Simulation summary

| Compound | Space group | System | Method | Result |
|---|---|---|---|---|
| Zr6Ag3Al2In | Cmmm | - | DFT-r2SCAN | mean distance from In to its 12 nearest neighbours 3.056 Å |
| LaSi4Ge | Cm | - | PET-OMAD-S (machine-learned potential) | volume 18.3 Å³/atom |
| Si2N2O | Cmc2_1 | +1.6% biaxial strain parallel to (100), zero out-of-plane strain | OFR2 | energy relative to the unstrained cell 5.274 meV/atom; mean in-plane stress, positive in tension 4.816 GPa |
| ordered Sc0.25In0.25Al0.5N | P2/m | - | DD-r²SCANH | computed band gap 3.21 eV |
| Sn7C | Pm | +3.6% shear strain between [001] and [010] | DFT-r2SCAN | mean distance to the nearest neighbour 2.523 Å; shortest distance from C to its first shell of neighbours 2.223 Å; longest distance from C to its first shell of neighbours 2.460 Å |
| Sr2PtAu | P4/mmm | - | SCAN | density of states within about 0.2 eV of the Fermi level 0.463 states/eV per atom; mean Fermi velocity 6.252 10⁵ m/s |
| InF | P4/nmm | - | r²SCAN+rVV10 | volume 18.8 Å³/atom |
| La3PAs2 | Immm | - | DFT-PBEsol | density of states within about 0.2 eV of the Fermi level 0.117 states/eV per atom; shear modulus (Hill average) 43.34 GPa; Young's modulus (Hill average) 108.6 GPa; Poisson's ratio (Hill average) 0.253; longitudinal speed of sound in a polycrystal 4.701 km/s; transverse speed of sound in a polycrystal 2.704 km/s |